Calculated properties

Compound; Symmetry; Functional; Result
C₁₅H₁₀BBrF₂N₂; P1̄; r²SCAN+rVV10; "C 2p orbital occupancy per atom 2.8; carbon 2p band centre (filled states only, valence band top at zero) -4.97 eV; H 1s orbital occupancy per atom 0.7; hydrogen 1s band centre (filled states only, valence band top at zero) -6.37 eV; B 2p orbital occupancy per atom 1.1; boron 2p band centre (filled states only, valence band top at zero) -6.91 eV"
Ca₂Ni₂Ag; Immm; DFT (r2SCAN); formation energy -0.12 eV atom⁻¹
CaLa4Cu6S10; P-1; DFT (r2SCAN); "energy above the hull (EAH) 4 meV per atom; cohesion energy 4.93 eV atom⁻¹; mass density 5.16 g cm⁻³"
BaRuVO₆; P312; DFT (r2SCAN); calculated smallest valence-to-conduction band separation at the same k-point 1.09 eV
Pb(XeF₂)₃(AsF₆)₂; C2/m; r²SCAN with spin–orbit coupling; "valence-band spin-splitting energy 0.00 meV; spin-splitting parameter α of the valence band 0.00 eV Å; spin-orbit-induced spin splitting in the conduction band 0.00 meV; conduction-band spin-splitting coefficient α 0.00 eV Å"
AgRhS₂; P2₁/m; DFT (r2SCAN); "Pugh's ratio B/G 3.90; longitudinal wave velocity 4.73 km s⁻¹; transverse wave speed c_T 2.07 km s⁻¹; average acoustic velocity 2.34 km s⁻¹; Θ_D 259 K; κ_min 0.68 W/mK"
BaBi2O4; C2/m; r²SCAN+rVV10; "O 2p orbital occupancy per atom 5.1; oxygen 2p band centre (filled states only, valence band top at zero) -1.73 eV"
Ba₇Cr(BO₃)₆; P1̄; r²SCAN+U; "opposite-spin valence band edge below the VBM 0.03 eV; CBM offset between the two spin channels 1.91 eV"
Zn₇Ga; I4/mmm; DFT (r2SCAN); "wavelength of the dip in reflectivity 480 nm; minimum reflectance of the dip 75 %"
Li6BiSb; R-3m; DFT (r2SCAN); formation energy -0.68 eV atom⁻¹
SrZnMnF₆; P312; r²SCAN+U; calculated E_gap 3.56 eV
W2MoTe2Se4; P3m1; r²SCAN+rVV10; "principal component of the electric field gradient at the molybdenum site -8.03 ×10²¹ V/m²; η_Q(Mo) 0.00; modulus of the molybdenum nuclear quadrupole coupling e²Qq/h 4.27 MHz; highest Mo NQR frequency 1.28 MHz"